an N vacancy with added F near the interface of HfO2 on GaN(0001), 1.5 Å into the GaN from interface 1, the Ga face, (0001), of GaN against HfO2 by HSE06 hybrid DFT (remark: one site in one model; includes a wider rearrangement of the stack; its depth differs with its charge; not checked against measurements) => binding energy with respect to atomic F (positive = exothermic binding), q = 0 → 0 5.17 eV
ferroelectric LiTaO3 (R3c), Zr on Li's site by DD-RSH-CAM (remark: less sure for a partly filled d or f shell) => (3+/+) charge transition level below the CBM 0.78 eV
zircon-type ZrSiO4, diffusion of interstitial tungsten, path: the lowest for long-range travel along one line, charge +2 by DFT (PBEsol) (remark: a change of spin could lower the barrier; the supercell may bias an open shell's anisotropy; not checked against measurements) => strain derivative of the migration barrier for biaxial strain in the (001) plane (tensile positive) -133 meV/%, min. dE_m/dε over orientations (uniaxial stress ∥ [100], tensile ε > 0) -74 meV/%, upper limit over orientations of the slope of hopping barrier versus tensile strain, uniaxial loading along [100] -52 meV/%
Ir(111), with a quarter layer of O in fcc hollows (2×2), Co atom (in C3CoNO4; bonded to N, 2 C and O, and to Ir of the surface) of reacted Co(CO)3(NO) (split into C2CoNO3 (on Ir) and CO (on Ir and O)), coverage 0.98 per nm² by PBEsol ΔSCF on r²SCAN+rVV10 geometries (remark: not checked against measurements; other products may be lower; less sure for a transition metal in a compound) => vacuum-referenced Co 2p3/2 BE shift (WF of the adsorbate-free surface added) from Co coordinated to N and 3 C in Co(CO)3(NO) vapor -3.00 eV
F-containing a-Al2O3 with 5.4 HF/nm² adsorbed (rearranged structure), removal of one surface atom as H2O(g), surface unit cell of 1.11 nm² by r²SCAN+rVV10 (remark: not checked against measurements; a rebuilt layer, which a real surface needn't reach; an upper bound; one patch of a glass that a learned potential made) => energy required for removal at the least strongly held site found, any ligands being taken from the surface 1.29 eV
thermal AB-cycle ALD of Mo5Si3 (A = Mo(CO)6, B = SiH2Cl2) on Si-terminated Mo5Si3(110), doses: 10 Pa for 2 s then 100 Pa for 10 s, with 5 s purges by a mean-field microkinetic model on optB88-vdW//rev-vdW-DF2 (worse than guessing on published processes) (remark: this model missed its lab check; growth from the precursor alone may be false; the model has no sink for the precursor's carbon, so any that stays limits growth; some by-products' volatility is assumed; no growth of Mo5Si3, with solid MoC favoured; that may be false, as this functional puts deposition too far uphill) => net Mo GPC at 100 °C 0.00 atoms/nm², net Si GPC at 100 °C 0.00 atoms/nm²
Ga at the As site near the In0.5Ga0.5As(110) interface with Al2O3 on top, 9.1 Å into the In0.5Ga0.5As from interface 2, the lower (110) face of In0.5Ga0.5As against Al2O3, at a site bonded to 2 Ga + 2 In, Fermi level at the VBM of In0.5Ga0.5As, against α-Ga and grey As by HISS (remark: one site in one model; a hybrid's energy for a metal is a doubtful reference; not checked against measurements) => E^f (q = +2) 2.66 eV, E^f (q = +1) 2.48 eV, E^f (q = 0) 2.52 eV, E^f (q = -1) 3.02 eV, E^f (q = -2) 3.78 eV
cubic Y2O3 (Ia-3), Hf on Y's site next to N on O's site, charge -1, spin 1/2, on the Y site with 6 O at a mean 2.28 Å, about C1 symmetry, nucleus: Y with 6 O at 2.28 to 2.36 Å, with the most spin by PBEsol on HSE06 geometries (remark: hardly checked against measurements for such a metal; the orbital term is left out, and may be large; the isotropic part lacks core polarization) => isotropic hyperfine constant a of yttrium-89 -51.0 MHz, Y-89 axial HFCC b (A∥ = a_iso + 2b) -1.89 MHz